Computed values

compound  symmetry  case  experimental value  theory  remark  result
Al1 C4 Ga3 Li4  No. 215  -  -  GGA-PBEsol  doubtful  average nearest-neighbor distance 2.122 angstrom; cell parameter a 4.923 angstrom; mean Ga–neighbor distance (4 nearest neighbors) 2.142 angstrom
α-WSi<sub>2</sub>  -  -  formation enthalpy = -22.2 kcal/mol (298 K)  GGA-PBE  doubtful: it includes the strain energy of another functional's geometry  E<sub>f</sub> -0.28 eV per atom
Co1 Ni1 Si6 Ti1  No. 8  Mn replacing Ni, on 1 of 4 sublattice sites  -  DFT-LDA  -  near-Fermi-level density of states (DOS, window half-width ≈ 0.4 eV) 0.406 states/eV per atom
SiSn  P3m1  Bi substituting for Sn (next to 4 Sn), 1 in 12  -  GGA-PBEsol  -  near-Fermi-level density of states (DOS, window half-width ≈ 0.4 eV) 0.229 states/eV per atom
Co2 Mn1 P2 W1  No. 31  (1 0 0) slab, 3.5 Å slab  -  GGA-PBEsol  -  total magnetic moment per atom 0.58 μB/atom
ordered Mg<sub>0.5</sub>Zn<sub>0.5</sub>O  No. 156  (11-20) slab, 4.9 Å slab  -  GGA-PBE  -  surface energy σ 1.14 J/m²
Co3 Ge1 Si2 Ti3  No. 157  Al replacing Si, on 1 of 6 sublattice sites  -  GGA-PBEsol  doubtful: the average over energy may be far from the value at the Fermi level itself, and can even change the other way  near-Fermi-level density of states (DOS, window half-width ≈ 0.4 eV) 0.707 states/eV per atom
Ge2 Ni1 Pd1  No. 31  (1 0 0) slab, 7.0 Å slab  -  GGA-PBEsol  -  work function 4.60 eV
Ge2 Si6 Ta2 V1 W1  No. 107  -  -  MACE-MPA-0 (machine-learned potential)  -  bulk modulus 177 GPa
Al1 Nb1 O8 Ta1 Y1  No. 3  -  -  GGA-PBE  -  hole eff. mass (directional harmonic avg.) 1.892 m0
LuGa3  Pm-3m  neutral Ga interstitial, 32-atom cell  -  SCAN  doubtful  near-Fermi-level density of states (DOS, window half-width ≈ 0.4 eV) 0.309 states/eV per atom
fcc Sn  -  (1 1 0) slab, 5.1 Å slab  -  r²SCAN  -  near-Fermi-level density of states (DOS, window half-width ≈ 0.2 eV) 0.661 states/eV per atom
F6 Nb1 Zr1  No. 225  neutral Zr-on-Nb antisite, supercell of 32 atoms  -  r²SCAN  -  near-Fermi-level density of states (DOS, window half-width ≈ 0.4 eV) 0.780 states/eV per atom
Cl1 Mg2 P1  No. 187  (11-20) slab, 6.7 Å slab  -  DFT-LDA  -  calculated lowest direct band-gap energy E<sub>dir</sub> 1.550 eV
Al1 Ga1 O3  No. 155  -  -  GGA-PBEsol  -  Voigt–Reuss–Hill shear modulus 119.6 GPa; Young's modulus (Voigt–Reuss–Hill average) 306.1 GPa; second-order elastic constant C<sub>11</sub> 421.3 GPa; second-order elastic constant C<sub>12</sub> 170.5 GPa; second-order elastic constant C<sub>13</sub> 126.6 GPa; second-order elastic constant C<sub>33</sub> 399.2 GPa
ordered HgS<sub>0.5</sub>Se<sub>0.5</sub>  No. 156  (11-20) slab, 8.5 Å slab  -  DFT-LDA  doubtful: it includes the strain energy of another functional's geometry  surface energy σ 0.26 J/m²
Cd1 Ge1 O6 Sn1 Zn1  No. 146  -  -  r²SCAN  doubtful: the cell and its end members may not have kept one structure  mixing energy relative to CdZnSn<sub>2</sub>O<sub>6</sub> and CdZnGe<sub>2</sub>O<sub>6</sub> in the R3 structure 5.053 meV/atom
C1 Hf2 N2 Zr1  No. 164  (10-10) slab, 8.4 Å slab  -  PET-OMat-S (machine-learned potential)  -  surface energy σ 2.54 J/m²
Mo1 Pt1 Se3 Te1  No. 156  Bi replacing Te, on 1 of 4 sublattice sites  -  DFT-LDA  doubtful: it includes the strain energy of another functional's geometry  substitutional energy 0.97 eV
YInAl6O12  P1  -  -  r²SCAN  -  average electron effective mass 0.39 m0
beta-Ga2Se3  Cc  (010) surface, 5.8 Å film  -  DFT-LDA  -  electron affinity 4.28 eV
Ag1 Cu1  No. 12  (0 0 1) slab, 12.9 Å slab  -  GGA-PBEsol  -  work function 4.48 eV
In2Ga2Al2SbAs5  C2  -  -  MACE-MPA-0 (machine-learned potential)  -  E<sub>f</sub> -0.30 eV per atom
alpha-Ga  -  (0 1 0) slab, 7.6 Å slab  Ga (Cmce): mean surface energy = 0.77 J/m² (293 K)  GGA-PBE  doubtful: it includes the strain energy of another functional's geometry  surface energy σ 0.72 J/m²
Sn2GeSi3P6  -  sheet  -  PBE+D3(BJ)  doubtful  electron affinity 4.18 eV
TiO<sub>2</sub>(B)  No. 12  (0 0 1) slab, 12.7 Å slab  bulk TiO2 (anatase, I41/amd): smallest direct gap = 3.5 eV  HSE03  -  calculated lowest direct band-gap energy E<sub>dir</sub> 4.070 eV
Ag3 H4 Li1 Pd2  No. 38  -  -  GGA-PBEsol  doubtful: it includes the strain energy of another functional's geometry  E<sub>f</sub> -0.07 eV per atom
Eu1 Mn1 O2  No. 166  (11-20) slab, 3.4 Å slab  -  GGA-PBE  not the ground state  surface energy σ 0.56 J/m²
ordered Ta<sub>0.5</sub>Nb<sub>0.5</sub>N  No. 187  (11-20) slab, 7.3 Å slab  -  GGA-PBE  -  work function 4.22 eV
hcp Y  No. 194  (10-11) slab, 8.2 Å slab  -  GGA-PBEsol  -  near-Fermi-level density of states (DOS, window half-width ≈ 0.2 eV) 2.215 states/eV per atom
ordered Ta<sub>1.5</sub>Nb<sub>0.5</sub>O<sub>5</sub>  No. 6  -  -  GGA-PBEsol  -  average volume per atom 13.8 Å³ per atom
Hg3 Mg3 S1 Se5  No. 8  -  -  AM05  -  hole eff. mass (directional harmonic avg.) 0.188 m0; mixing energy relative to MgHgS<sub>2</sub> and MgHgSe<sub>2</sub> in the R3m structure 5.490 meV/atom